DFT results

formula	space group	method	average QTAIM charge of Cu [e]	average QTAIM charge of C [e]	average QTAIM charge of O [e]	average QTAIM charge of N [e]	average QTAIM charge of H [e]
C9H10CuN6O	P-1	r²SCAN+rVV10	1.11	0.33	-1.20	-0.61	0.08